Simulation summary

crystal  symmetry  case  method  remark  result
rhombohedral KNbO3  R3m  -3% biaxial strain in the (11-20) plane  PBEsol  -  hole mass (harmonic mean over directions) 1.473 m_e; energy relative to the unstrained cell 21.17 meV/atom; mean in-plane stress, positive in tension -9.880 GPa
Pb2ZnSSe2  Cmc21, #36  -  PBEsol  -  hole mass (harmonic mean over directions) 0.358 m_e
Li8ZrSnO8  Amm2, #38  -  HSE06  doubtful  hole mass (harmonic mean over directions) 4.753 m_e
C2F6Hg2O6S2  P-1, #2  -  HSE06+D3(BJ)  doubtful  hole mass (harmonic mean over directions) 5.205 m_e
SiO2  Cc  +1.5% biaxial strain in the (001) plane  SCAN+rVV10  doubtful  hole mass (harmonic mean over directions) 2.430 m_e
ordered Mg0.5Cd0.5Se  Amm2, #38  fixed MgCdTe2 cell  r2SCAN  -  hole mass (harmonic mean over directions) 1.589 m_e; shear modulus (Hill average) 10.57 GPa; Young's modulus (Hill average) 24.57 GPa; Poisson's ratio (Hill average) 0.162; longitudinal speed of sound in a polycrystal 2.737 km/s
C2P4O4Se3  C2/c, #15  -  rVV10  doubtful  hole mass (harmonic mean over directions) 0.955 m_e
CaB2GeO6  R-3, #148  -  AK13  doubtful  hole mass (harmonic mean over directions) 3.721 m_e
C7H5NS5  P-1, #2  -  vdW-DF-cx  doubtful: the cells may differ in a second way, such as a distortion that only some of them made, so their differences needn't come from the stated change  hole mass (harmonic mean over directions) 1.742 m_e
LaScWO6  P312, #149  -  PBEsol  doubtful  hole mass (harmonic mean over directions) 2.087 m_e
K2NiF4-type Ca2GeO4  -  ε_biax = +1.5% in the (001) plane, all other strains zero  PBEsol  -  hole mass (harmonic mean over directions) 1.242 m_e; energy relative to the unstrained cell 4.838 meV/atom; mean in-plane stress, positive in tension 4.393 GPa
ordered W0.25Mo0.75Se2  P-6m2, #187  ε_biax = -3% in the (0001) plane, all other strains zero  rev-vdW-DF2  doubtful  hole mass (harmonic mean over directions) 0.721 m_e
C20H28S4  P-1, #2  -  SCC-DFTB+LJ (tight binding)  -  hole mass (harmonic mean over directions) 2.898 m_e
EuCuTeF  P4/nmm, #129  -  PBEsol  doubtful  hole mass (harmonic mean over directions) 2.900 m_e
La3Ag3Sb4  I-43d, #220  fixed La3Au3Sb4 cell  r2SCAN  -  hole mass (harmonic mean over directions) 0.531 m_e
C4H6N6O3  C2/c  at 1 GPa  TASK  doubtful  hole mass (harmonic mean over directions) 5.367 m_e